DFT results

* Cl-adsorbed ZrN(100) (θ = 19.1 Cl/nm², initially adsorbate-free surface), cell area 0.84 nm²: r²SCAN+rVV10 (remark: a rebuilt layer, which a real surface needn't reach; its electronic state is in doubt; the slab may be too thin) nbb,broken per simulation cell 32
* a-InGaO (In:Ga = 1:2), Ga atom (bonded to 5 O at 1.87 to 2.09 Å), no defects, quench #5: r²SCAN with semicore states (remark: such values missed their lab check; a learned potential made the glass) ⁷¹Ga NMR quadrupolar coupling parameter C_Q 16.1 MHz
* surface reaction SiCl4* → SiCl3* + Cl* over NiSi(111) (Ni/Si termination) at an iPr-dad coverage of 0.6 per nm², 1.54 nm² cell, iPr-dad: 1,4-diisopropyl-1,4-diazabutadiene: r²SCAN+rVV10//rev-vdW-DF2 (remark: the same calculation in rev-vdW-DF2 missed its lab check on clean surfaces' barriers; the saddle is mainly another motion than the bond's breaking) ETS − EIS, with the adsorbed reactant as initial state 0.45 eV, saddle-point energy with respect to the gaseous reactant -0.06 eV
* Be at an Ru site in a-Ru50Zr50, averaged over sites: r²SCAN (remark: a learned potential made the glass) on-site magnetic moment of Be 0 μB, nearest-neighbor distance of Be 2.45 Å
* (In, Cl)-codoped TiO2 in the α-PbO2 structure (1 In_Ti + 1 Cl_O in 16 f.u.), minimum-energy configuration among those examined, symmetry P1, at zero applied stress: r²SCAN+rVV10 (remark: not checked against measurements; the α-PbO2-type cell's phonons weren't tested) mean Ti–X distance (X = bonded atom) 1.934 Å, effective coordination number of Ti 5.2, mean In–X distance (X = bonded atom) 2.145 Å, effective coordination number of In 5.9
* adsorbed NH3 on Mo(321) with preadsorbed (CH3)3CN at 3.0 per nm², A = 1.67 nm²: r²SCAN+rVV10//rev-vdW-DF2 (remark: the same calculation in rev-vdW-DF2 missed its lab check on clean surfaces; the layer rearranges into a lower form than its reference; the search may have missed a lower arrangement of the layer; the clean surface's cell may differ in width) shift in adsorption energy vs. the clean surface (positive if weaker) 0.20 eV
* a-InGaO (In:Ga = 3:1), O atom (of a hydroxyl; neighbours In at 2.16 Å (which has 6 O), In at 2.24 Å (4 O); H at 0.973 Å; 0.97 Å from the defect) at interstitial H (charge -1; as a hydroxyl; nearest metals In at 2.5 Å, Ga at 2.7 Å, In at 2.8 Å, In at 2.8 Å and In at 3.1 Å): HSE06 ΔSCF on r²SCAN geometries (remark: a learned potential made the glass; metals trap two of the electrons, and in HSE06 such forms are almost never as stable as charge +1; without the cell's charged background, about 0.2 eV higher per unit of positive charge) core-electron binding energy shift ΔCEBE of O 1s from the O mean in the defect-free film 0.70 eV
* amorphous SiO2 on monolayer MoS2, Si atom (bonded to 3 O at 1.61 to 1.66 Å and 1 Si at 2.35 Å; 1.3 Å from the defect's centre; 2.0 Å into the amorphous SiO2 from the interface) at an O vacancy (charge 0; 1.8 Å into the amorphous SiO2 from the interface) in a stack: HSE06 ΔSCF on HSE06+D3(BJ) geometries (remark: atoms' shifts narrowly missed their lab check; one small model of the interface; the frozen core made Si's shifts 12% too large in test molecules) XPS binding-energy shift of Si 2p from the same atom's defect-free value -0.81 eV
* alpha-gallium oxide (R-3c), antimony replacing gallium, neutral charge state: HSE06 (partly with r²SCAN force constants) + T-matrix (remark: not checked against measurements) lowest resonance frequency in phonon scattering from the phase shifts, including broad resonances 3.1 THz
* low-density amorphous structure of InGaZnO4 at 5.24 grams per cubic centimetre, O atom (of a hydroxyl; neighbours Zn at 1.91 Å (which has 3 O), Zn at 1.95 Å (4 O); H at 0.968 Å; 0.97 Å from the defect) at interstitial H (charge +1; as a hydroxyl; nearest metals Zn at 2.5 Å, Zn at 2.6 Å, Ga at 3.3 Å, Zn at 3.4 Å and In at 3.4 Å), convolved with a 1 eV broadening function, energies calibrated on the observed peak of ZnO: r²SCAN with a full core hole (remark: such values missed their lab check; a learned potential made the glass; includes a lasting rearrangement of the glass) O K-edge absorption onset at a cross section of 0.25 Mb 533.33 eV, O K-edge XAS centroid (528–548 eV) 539.28 eV, energy position of peak 1 of 2 in the O K-edge X-ray absorption near-edge structure 536.3 eV, O K-edge XAS peak position (peak 2 of 2) 540.9 eV
* the gas-phase oxidative addition CoH(PF3)3 + SiH2Cl2 → CoH(SiH2Cl)Cl(PF3)3: transition-state theory with Eckart tunneling on PBE0-D3(BJ)//ωB97X-D3(BJ) (remark: the same calculation in ωB97M-V missed its lab check on rates; overstated, as the saddle lies below the reactants; may be far slower at low pressure) log10 k at 100 °C (high-pressure limit, k in cm³ molecule⁻¹ s⁻¹) -14.6, log10 k at 200 °C (high-pressure limit, k in cm³ molecule⁻¹ s⁻¹) -15.0, log10 k at 300 °C (high-pressure limit, k in cm³ molecule⁻¹ s⁻¹) -15.2, log10 k at 400 °C (high-pressure limit, k in cm³ molecule⁻¹ s⁻¹) -15.3
* silicon-doped InSb (F-43m) with a dopant concentration of 4.5×10²⁰ atoms/cm³ (3.12% of the indium replaced), ordered neutral dopants, r2SCAN+rVV10 lattice parameters of the pristine host, spin-orbit coupling neglected: TASK on r²SCAN geometries (remark: the same calculation in HSE06 missed its lab check; the Fermi level is uncertain; the sampled k-points may miss some valleys) EF − E_VBM 1.330 eV, absorption-edge blueshift 1.022 eV